First-principles data

r2SCAN+rVV10 predicts that Bi2TeS5 (Cmcm) has a computed smallest valence-to-conduction band separation at the same k-point of 0.49 eV and a computed electronic band gap E_g with SOC included of 0.37 eV.